Q: What does r2SCAN give for CoAl4 (space group I4/mmm, tetragonal) (strained +2.25% in shear between [110] and [001])?
A: The mean distance to the nearest neighbour is 2.565 Å, the shortest distance from Al to its first shell of neighbours is 2.440 Å and the longest distance from Al to its first shell of neighbours is 2.976 Å.

Task: estimate the HSE06+D3 result for CH4 (space group C2/c, monoclinic) (pressure: 8 GPa) (remark: without LO-TO splitting).
Answer: highest zone-center phonon frequency 3268 cm-1

Task: estimate the HSE06+BSE result for AlBN2 (space group Cm, monoclinic) (+1% (010) biaxial strain).
Answer: binding energy of the lowest direct exciton 0.599 eV and refractive index at 589 nm with excitons 2.302

Task: estimate the MACE-MPA-0 (machine-learned potential) result for VNi2Si2 (space group I4/mmm) (on the lattice of TaNi2Si2) (remark: without LO-TO splitting).
Answer: highest zone-center phonon frequency 496 cm-1